Calculated properties

r2SCAN+rVV10 predicts that Ac3NaGeTe3 (space group Pm-3m) has a mean atomic volume of 36.2 Å^3/atom.
r2SCAN, with independent particles gives yuanjiangite (SnAu) an Im(ñ) of the film at 193 nm of 1.75 and a refractive index n of the film at 193 nm of 0.95.
r2SCAN+rVV10 gives Al2ZnGeSb4 (space group P222_1) a formation energy from the elements of -0.12 eV atom⁻¹.
r2SCAN predicts that a (100) slab of AlGaHgGeAs4 (space group Pc) has a specific surface energy of 0.54 J/m^2.
Boltzmann equation in the hybrid HSE06 predicts that BeZnSe2 (space group P-4m2) (temperature: 300) has an average κL at room temperature (HSE06, BTE) of 22.87 W m⁻¹ K⁻¹, a HSE06 Boltzmann-transport lattice thermal conductivity κl along the poorest-conducting direction at room temperature of 18.65 W m⁻¹ K⁻¹, a highest-to-lowest directional ratio of lattice thermal conductivity κl at room temperature obtained by solving the BTE with HSE06 of 1.34, a mean relative phonon linewidth at room temperature (BTE, HSE06) of 0.55 % and a wave-like tunneling fraction of κL at room temperature from the Boltzmann transport equation with HSE06 of 0.21 %.
r2SCAN with the coupling to phonons gives Nb3B2C2 (space group R-3m) (spin-orbit: if heavy) a r2SCAN electronic specific heat coefficient γ, including any spin-orbit correction of 7.39 mJ/(mol K²).
r2SCAN gives Cu3MnMg2Sb3 (space group Imm2) a maximum atomic magnetic moment μ_max of 4.21 μB, a μ0M of 0.00 T, an abs(P(EF)) of 0.00 % and an energy of the lowest non-ferromagnetic order relative to the ferromagnetic state of -21 meV per magnetic atom.
r2SCANh predicts that KHI2 (space group Pmmn) (remark: without LO-TO splitting) has a top zone-centre optical mode of 1631 cm-1.
ensemble Monte Carlo (on r2SCAN's valleys corrected by HSE06) predicts that In4Cu2Se7 (space group C2) (bands: hse06, direction: fastest, kelvin: 300, field: 20, length: 50) has a maximum of the electron velocity–field curve of 1.72 10⁷ cm/s, a field strength at which the electron drift velocity rises to 90% of its maximum of 8.7 kV/cm, a field E_peak of maximum electron drift velocity of 12 kV/cm, a (v_peak − vd(2E_peak))/v_peak for electrons of 30 %, an electron drift velocity vd at E = 20 kV/cm of 1.36 10⁷ cm/s and an average energy per electron in an electric field of 20 kV/cm of 0.580 eV.
r2SCAN+rVV10 predicts that a (121) slab of VBeF4 (space group Cmcm) has a specific surface energy of 0.83 J/m^2.
r2SCAN predicts that PtSi3P4 (space group I-42m) has a formation energy from the elements of -0.27 eV atom⁻¹.
r2SCAN with independent particles and HSE06's gap gives Ga2GeTe (space group I-42d) (gap: HSE06, wavelength: 1550, thickness: 500) a polarization anisotropy of the absorption onset of 0.10 eV, an optical absorption coefficient α at 1550 nm of 0.00 per μm, a theoretical maximum solar cell efficiency for a film 500 nm thick of 29.1 % and an ion-clamped dielectric constant within the independent-particle approximation (IPA) of 12.45.